compound & space group & case & measured & functional & remark & specific surface energy [J/m2] \\
\hline
(11$\bar{2}$0)-oriented Al1 B1 N2 surface & R3m & 4.3 Å thick layer & - & GGA-PBEsol & - & 1.81 \\
(11$\bar{2}$0)-oriented Al2 Pt1 Sr1 surface & R$\bar{3}$m & 10.8 Å thick layer & - & PET-OMat-S (machine-learned potential) & - & 1.00 \\
(100)-oriented N1 Ti1 Zr1 surface & Pmmn & 9.5 Å thick layer & - & HSE & doubtful: it includes the strain energy of another functional's geometry & 2.51 \\
(001)-oriented Co2 Ir1 surface & C2/m & 17.5 Å thick layer & - & GAM & doubtful & 2.36 \\
(110)-oriented face-centered cubic nickel surface & - & 7.3 Å thick layer & Ni (Fm-3m): mean surface energy = 1.9 J/m² (solid-vapour, near melting point) & r²SCAN & doubtful: it includes the strain energy of another functional's geometry & 2.50 \\
(10$\bar{1}$0)-oriented Ag1 Ga2 Pd2 Sc1 surface & P$\bar{3}$m1 & 7.6 Å thick layer & - & HSE & doubtful: it includes the strain energy of another functional's geometry & 1.35 \\
(10$\bar{1}$1)-oriented tungsten dinitride surface & P6$_{4}$22 & 7.9 Å thick layer & - & PET-MAD-S 1.6+D3(BJ) (machine-learned potential) & - & 1.60 \\
(001)-oriented Ba2 Cu4 Zn5 surface & C2/m & 6.2 Å thick layer & - & PET-OMat-S (machine-learned potential) & - & 0.60 \\
(001)-oriented Co1 Ru1 Si2 surface & P2$_{1}$ & 9.2 Å thick layer & - & SevenNet-l3i5 (machine-learned potential) & - & 1.63 \\
(11$\bar{2}$0)-oriented O6 Pb1 Ru1 Te1 surface & P312 & 10.5 Å thick layer & - & r²SCAN & doubtful: it includes the strain energy of another functional's geometry & 0.72 \\
(110)-oriented Au1 Ga2 La1 Pt1 surface & P4/nmm & 4.4 Å thick layer & - & PET-OMAD-S (machine-learned potential) & - & 0.97 \\
(110)-oriented Cl6 K2 Pu1 surface & C2/m & 17.6 Å thick layer & - & r²SCAN & doubtful: it includes the strain energy of another functional's geometry & 0.05 \\
(100)-oriented Au2 Ca4 Sr1 surface & P2$_{1}$/m & 7.6 Å thick layer & - & AM05 & doubtful: it includes the strain energy of another functional's geometry & 0.78 \\
(11$\bar{2}$0)-oriented C3 Nb1 Ti2 surface & P$\bar{3}$m1 & 9.2 Å thick layer & - & HSE & doubtful: it includes the strain energy of another functional's geometry & 3.86 \\
Fe3Co2 & P4/mmm & (110) surface, 7.9 Å film & - & MACE-MPA-0 (machine-learned potential) & - & 2.44 \\
(001)-oriented cubic dizirconium carbide surface & Fd$\bar{3}$m & 7.0 Å thick layer & - & GGA-PBEsol & - & 1.94 \\